[r2SCAN] Σ51 (1 1 10)[1-10] symmetric tilt grain boundary in bcc Ta (remark: this method missed its lab check): grain boundary energy = 1.097 J/m², excess volume per area = 0.06 Å
[r2SCAN] the (42-63) twin boundary in hcp Ru (remark: this method missed its lab check): grain boundary energy = 2.094 J/m², excess volume per area = 0.30 Å